Formula & Symmetry & System & Theory & Principal ¹³C hyperfine value (smallest in size) [MHz] & Principal ¹³C hyperfine value (middle in size) [MHz] & Principal ¹³C hyperfine value (largest in size) [MHz] & Core-polarization part of the isotropic ¹³C hyperfine coupling [MHz] \\
\hline
cubic C & Fd-3m & O_C–B_C pair, charge 0, spin 1/2, about Cs symmetry, nucleus: C with 4 C at 1.48 to 1.55 Å, 1.48 Å from the atom with the most spin & HSE & -26.0 & -28.5 & -29.9 & 3.32 \\